DFT results

[r2SCAN+rVV10] BaSrI4 (P2/m): formation enthalpy = -1.96 eV per atom
[HSE06, as a correction to r2SCAN+rVV10] In₇Te₁₀(011̄2) surface (R32) (remark: a learned potential puts a cut that couldn't be used 0.11 J/m² lower): ionisation potential at the HSE06 level = 5.56 eV, E_vac − E_CBM (HSE06, most stable face) = 3.85 eV
[r2SCAN] Fe₂TaGe (Fm3̄m), elements: metals: energy cost of the most favourable interchange of two atoms of different species = 1.58 eV
[r2SCAN+D4] Bi₄Sb₂Te₃ (P3̄m1): mean atomic volume = 34.2 Å³/atom
[r2SCAN] KCu₂PS₄ (Pmn2₁): mean atomic volume = 23.4 Å³/atom
[RPBE] InTiS₂(0001) surface (R3̄m), slab: large: DFT-RPBE adsorption energy E_ads of H = 0.56 eV, E_ads of OOH (RPBE) = 3.63 eV, difference in adsorption energy (H minus OOH) calculated with the RPBE functional = -3.06 eV
[DD-RSH-CAM with spin-orbit coupling] In7GaS8 (Pm): calculated Eg = 2.17 eV
[r2SCAN] cubic CdF₂: bulk modulus = 113 GPa [experiment: bulk modulus 105.4 GPa (adiabatic)]